DFT results

formula; space group; case; theory; remark; result
decomposition of surface-bound IrCl₃ to surface-bound IrCl₂ and Cl on Ir(111) with 21.3 coadsorbed B atoms per nm²; -; supercell area of 1.03 nm²; harmonic transition-state theory on RPBE//rev-vdW-DF2; "the surface itself rearranges; it may split as it lands; the barrier may be too high, as the path starts above the reactants' lowest state; the saddle has no imaginary mode on a rigid slab; the search may have missed a lower arrangement of the layer; may be too fast, as any rise to the separated fragments isn't counted"; "log10 of the forward rate constant in s⁻¹ (200 °C) 7.8; log10 of the forward rate constant in s⁻¹ (300 °C) 8.6; log10 of the forward rate constant in s⁻¹ (400 °C) 9.2"
Cu; Fm-3m; randomly placed Mg atoms on Cu sites, 25.0 per 100 lattice sites; DFT (PBEsol); "the lattice partly rebuilt itself on relaxing; a cell changed shape, which a film might not allow"; density of states at the Fermi level 0.32 states/(eV atom)
ordered Hf₀.₅Zr₀.₅O₂; #7; O-site C next to Hf-site Mg (C(O)–Mg(Hf)), polar orthorhombic phase, Hf and Zr in alternate (001) planes, charge +1, spin 1/2, on the O site with 2 Hf and 1 Zr at a mean 2.11 Å, about C1 symmetry, nucleus: O with 1 C at 1.38 Å, 1 Mg at 2.12 Å, 1 Zr at 2.31 Å and 1 Hf at 2.67 Å, 1.38 Å from the atom with the most spin; HSE06 hybrid DFT; this charge is never the stable one; "isotropic ¹⁷O hyperfine coupling a -17.6 MHz; axial ¹⁷O hyperfine coupling b (A∥ = a + 2b) -19.9 MHz; quadrupole coupling eQVzz/h of ¹⁷O -7.44 MHz; field-gradient asymmetry η 0.29; net spin on the atom (in its Voronoi cell) 0.111 electrons; net s spin on the atom (in its PAW sphere) 0.002 electrons"
Si-O scission by HF(aq) in SiF₃-OZr(OH)₃ (Zr silicate cluster); -; associative attack at 1 molar etchant, with 3 more water molecules included explicitly; LC-ωPBE-D3(BJ)/SMD//B3LYP-D4; "this method missed its lab check; includes the metal's uptake of water; the metal may hold too few waters; forms with a further bridge, which can be much lower, were left out"; "Gibbs energy of the reactant complex relative to the separated reactants (25 °C) -43.3 kJ/mol; Gibbs energy of the first transition state relative to the separated reactants (Si-F forms, 25 °C) -28.1 kJ/mol; Gibbs energy of the first intermediate relative to the separated reactants (adduct, 25 °C) -55.5 kJ/mol; Gibbs energy of the second transition state relative to the separated reactants (2 H transfers, 25 °C) -14.4 kJ/mol; Gibbs energy of the second intermediate relative to the separated reactants (adduct, 25 °C) -37.0 kJ/mol; Gibbs energy of the third transition state relative to the separated reactants (Si-O forms, 25 °C) -23.0 kJ/mol"